First-principles data

crystal & space group & case & theory & result \\
\hline
SnGe5Si8 & R3m & H(i)^0, 42-atom supercell & DFT (PBEsol) & density of states within about 0.4 eV of the Fermi level 0.089 states/eV per atom \\
Hf4CoAg & P4/mmm & (101) surface, 9.1 Å film & DFT (PBEsol) & work function 3.30 eV \\
Bi2SnZr6 & P-62m & - & MACE-MPA-0 (machine-learned potential) & shear modulus (Hill average) 47.14 GPa; Young's modulus (Hill average) 122.5 GPa; elastic constant C11 160.4 GPa; elastic constant C12 80.14 GPa; elastic constant C13 75.83 GPa; elastic constant C33 136.7 GPa \\
CrCu7 & Fm-3m & neutral Cr vacancy, 32-atom cell, Cu-rich & PET-OMat-S (machine-learned potential) & formation energy 1.10 eV \\
HfPd9Zn2 & P4/mmm & - & v2-sregTM & density of states within about 0.4 eV of the Fermi level 0.793 states/eV per atom \\
Ti2Ge & I4/mmm & - & r2SCAN meta-GGA & lattice constant a 3.676 Å; lattice constant c 14.35 Å; density 5.767 g/cm³; mean distance to the nearest neighbour 2.621 Å; shortest distance between two atoms 2.599 Å \\
Cr4WSc & F-43m & Cr(Sc)^0, 24-atom supercell & DFT (PBEsol) & density of states within about 0.4 eV of the Fermi level 0.885 states/eV per atom; spin polarisation near the Fermi level 12.60 %; net spin moment of the cell 3.181 μB; largest spin moment on one atom 2.190 μB \\
Ge5Si & P21 & (100) surface, 11.8 Å film, hydrogen-capped & BLYP & computed smallest direct gap 1.054 eV \\